DFT results

## trigonal Ba-Mg-Zn-Ga compound BaMgZn₂Ga₂ [P3̄m1, no. 164], (112̄0) surface plane, 8.8 Å thin film
MS-PBEl results
remark: doubtful: it includes the strain energy of another functional's geometry
surface energy σ: 0.70 J m⁻²

## orthorhombic Sc₂S₂Se [Immm, no. 71], (100) surface plane, 14.9 Å thin film
rev-vdW-DF2 results
remark: doubtful: it includes the strain energy of another functional's geometry
surface energy σ: 1.09 J m⁻²

## NaAlSi [P4/nmm], (100) surface, 6.2 Å film
PET-OMAD-S (machine-learned potential) results
surface energy σ: 0.71 J m⁻²

## tetragonal Zr₂PtGe₂ (zirconium platinum germanide) [P4/mbm, no. 127], (100) surface plane, 6.5 Å thin film
BEEF-vdW results
remark: doubtful: it includes the strain energy of another functional's geometry
surface energy σ: 1.54 J m⁻²

## tetragonal Sr-Ca-Zn compound SrCa₂Zn₃ [P4/mmm, no. 123], (110) surface plane, 5.2 Å thin film
DFT (PBEsol) results
surface energy σ: 0.66 J m⁻²

## orthorhombic ordered Mg₀.₅Cd₀.₅Te [Pmc2₁, no. 26], (110) surface plane, 15.8 Å thin film
hybrid DFT (HSE06) results
surface energy σ: 0.27 J m⁻²

## trigonal Mn₂ZnO₆ (manganese zinc oxide) [P3̄1m, no. 162], (101̄1) surface plane, 11.9 Å thin film
DFT (PBEsol) results
surface energy σ: 0.46 J m⁻²

## cubic LaRhSi (lanthanum rhodium silicide) [P2₁3, no. 198], (001) surface plane, 6.3 Å thin film
MACE-MPA-0 (machine-learned potential) results
surface energy σ: 1.16 J m⁻²

## W4Rh5Zn [P4/mmm], (110) surface, 3.9 Å film
HISS results
remark: doubtful: it includes the strain energy of another functional's geometry
surface energy σ: 3.03 J m⁻²

## tetragonal CaRhNiSi₂ (calcium rhodium nickel silicide) [I4̄m2, no. 119], (100) surface plane, 7.9 Å thin film
hybrid DFT (HSE06) results
remark: doubtful: it includes the strain energy of another functional's geometry
surface energy σ: 1.50 J m⁻²

## NbGeAs [P4/nmm], (100) surface, 5.3 Å film
DFT (PBEsol) results
surface energy σ: 1.84 J m⁻²

## monoclinic Mg-Au-Ga compound MgAu₈Ga₂ [C2/m, no. 12], (001) surface plane, 12.4 Å thin film
hybrid DFT (HSE06) results
remark: doubtful: it includes the strain energy of another functional's geometry
surface energy σ: 0.84 J m⁻²